Simulation summary

At the rVV10 level, Sc4Se3STe2 (Cm) shows a mixing energy relative to Sc₂Se₂Te and Sc₂S₂Te in the R3m structure of 4.689 meV atom⁻¹.
At the DFT (LDA) level, Sc4SeS3Te2 (Cm) (remark: doubtful: it includes the strain energy of another functional's geometry) shows a mixing energy relative to Sc₂Se₂Te and Sc₂S₂Te in the R3m structure of 7.611 meV atom⁻¹.